formula & symmetry & functional & result \\
\hline
tetragonal Ba$_{2}$Cu$_{3}$O$_{4}$Cl$_{2}$ & I4/mmm, No. 139 & r2SCAN+rVV10 & heat of formation -1.8 eV per atom \\
Ca2Sc2S5 & C2/m & DFT (PBE) & density 2.66 g/cc; energy relative to competing phases 12 meV/atom; cohesive energy per atom 5.07 eV per atom \\
monoclinic Na$_{2}$RuOsO$_{6}$ & P2$_{1}$/c, No. 14 & r2SCAN meta-GGA & highest magnetic moment on any atom 1.28 μ_B; saturation magnetization 0.00 T; abs(P(E$_{F}$)) 0.0 %; energy of the lowest non-ferromagnetic order relative to the ferromagnetic state -128 meV per magnetic atom \\
rhombohedral RbTaF$_{6}$ & R$\bar{3}$m, No. 166 & G₀W₀@r2SCAN (with r2SCAN's spin-orbit coupling added) & calculated minimum direct band gap (G0W0+SOC) 11.03 eV; calculated difference between the direct and fundamental band gaps (G0W0+SOC) 0.07 eV \\
orthorhombic Sr$_{3}$NiH$_{2}$O$_{3}$ & Pmm2, No. 25 & r2SCAN meta-GGA & magnetic moment per atom 0.0 μB per atom \\
orthorhombic Na$_{4}$IrO$_{4}$ & Pmmm, No. 47 & r2SCAN meta-GGA & highest magnetic moment on any atom 1.02 μ_B; saturation magnetization 0.00 T; energy of the lowest non-ferromagnetic order relative to the ferromagnetic state -46 meV per magnetic atom \\
rhombohedral Ni$_{4}$CuAl$_{3}$ & R$\bar{3}$m, No. 166 & DFT (PBE) & volume 12 Å³ per atom \\
monoclinic AgMg$_{3}$AlS$_{5}$ & Cm, No. 8 & HSE06 hybrid DFT & calculated band gap 2.4 eV \\